Simulation summary

| Crystal | Space group | Case | Functional | Remark | Result |
|---|---|---|---|---|---|
| Tb10CoCd3 | P63/mmc | - | PBE | - | unit cell dimension a 9.640 Å; lattice parameter c 9.775 Å |
| K4MnAuO5 | Cmcm | - | PBE+U | - | cell volume per atom 17.2 Å^3/atom |
| Cd4S2TeSe | P-4m2 | - | r²SCAN | doubtful: it includes the strain energy of another functional's geometry | ΔEf -0.70 eV atom⁻¹ |
| Nd2Ir2O7 | Fd-3m | +3% biaxial strain in the (001) plane | PBE | - | cell volume per atom 13.2 Å^3/atom |